Ge<sub>11</sub>Si in Cm by HSE06 => theoretical lowest direct bandgap 0.589 eV
GaAlN<sub>2</sub> in P3m1 by HSE06@PBE => theoretical lowest direct bandgap 4.106 eV
InScN<sub>2</sub> in P3m1, uniaxial [1-100] strain of +2%, laterally clamped by GW (G₀W₀@LDA) => theoretical lowest direct bandgap 2.135 eV
Ge2Sb2Te5 in Cm, +3% uniaxial strain along [001] by PBEsol (remark: doubtful: the gap is so narrow that the bands may be crossed or inverted) => theoretical lowest direct bandgap 0.163 eV; vs experiment: unstrained Ge2Sb2Te5 (hexagonal, P-3m1): optical gap = 0.5 eV
wurtzite BeS in P63mc by PBE0 => theoretical lowest direct bandgap 6.932 eV
InGaO<sub>3</sub> in R32, -1% biaxial strain parallel to (0001) by PBEsol => theoretical lowest direct bandgap 1.824 eV; vs experiment: unstrained InGaO3 (β-Ga2O3 type, C2/m): band gap = 3.3 eV (approximate)
SnSi3O8 in Cmmm, +1.12% shear strain between [010] and [001] by HSE06@PBE => theoretical lowest direct bandgap 5.500 eV
Al<sub>5</sub>Ga<sub>3</sub>N<sub>8</sub> in P-4, (100) plane strained biaxially by -3.6%, remaining dimensions unchanged by HSE06@PBE => theoretical lowest direct bandgap 4.569 eV
cubic rubidium zinc fluoride, +2.25% [110]/[001] shear strain by HSE06@PBE => theoretical lowest direct bandgap 7.426 eV
Ga3PAs2 in P3m1 by PBE0@PBE => theoretical lowest direct bandgap 1.986 eV
gamma-CuI in F-43m by HSE06+D3(BJ) => theoretical lowest direct bandgap 2.558 eV; vs experiment: band gap = 2.95 eV (sphalerite, 298 K, direct)
Hf<sub>3</sub>ZrO<sub>8</sub> in P-4m2, -1% biaxial strain parallel to (100) by mBJ => theoretical lowest direct bandgap 5.367 eV